Simulation summary

Calculations on NbTi3O8 in #115 with SCAN yield a net spin moment of 0.08 Bohr magnetons per atom. With DFT-PBE, we obtain for Fe4PtNi2 in R-3m a N(E) within ~0.2 eV of E_F of 1.076 states/eV per atom, an electron spin polarization in an energy window around E_F of -71.94 % and a highest spin magnetic moment among all atomic sites of 2.819 μB. With DFT-PBEsol, we obtain for InNa5S4 in #11 a length of lattice vector a of 6.700 Å, a b-axis length of 8.755 Å, a cell parameter along the c axis of 7.807 Å, a calculated density of 2.597 g/cc, an average distance from each atom to its closest neighbor of 2.620 Å and a conventional unit-cell parameter β of 91.07 deg. With DFT (r2SCAN), we obtain for MgCd3ZnTe5 in Cm (+1% biaxial strain in the (001) plane) a first-shell Mg bond distance (max.) of 2.808 Å and a relative change in the (001) interplanar spacing of -1.100 %. With optB86b-vdW, we obtain for AuCu3-type In3Sc a N(E) within ~0.2 eV of E_F of 0.520 states/eV per atom, a Voigt–Reuss–Hill shear modulus of 24.22 GPa, a Young's modulus (Voigt–Reuss–Hill average) of 64.18 GPa, an elastic stiffness coefficient c11 of 95.08 GPa, an elastic stiffness coefficient c12 of 44.11 GPa and an elastic stiffness coefficient c44 of 23.41 GPa. Calculations on TiAl2SrO6 in #155 (under an applied pressure of 12 GPa) with PBE0 yield a calculated minimum direct energy gap of 3.982 eV. Calculations on Si2GeO6 in C222 (+2% biaxial strain in the (001) plane) with GLLB-SC (remark: doubtful) yield a harmonic mean of the directional hole effective masses of 3.198 m0. With r²SCAN+rVV10, we obtain for Cd3PSb in #156 (under an applied pressure of 2 GPa) a N(E) within ~0.2 eV of E_F of 0.231 states/eV per atom. With HSE06@PBE, we obtain for ordered W0.5Mo0.5S0.75Te1.25 in #6 (ε_[100] = +1.5%, uniaxial) a calculated E_gap of 1.05 eV. With DFT-PBEsol, we obtain for Bi2WO6 in Cmce (remark: doubtful) a harmonic mean of the directional hole effective masses of 1.599 m0. Calculations on ordered Rb1.5K1.5AgO in #99 with MACE-MPA-0 (machine-learned potential) (remark: without LO-TO splitting) yield an ω_max(Γ) of 240 1/cm. Calculations on Zr2PbSrO6 in #25 with DFT-PBE yield a calculated E_gap of 3.33 eV.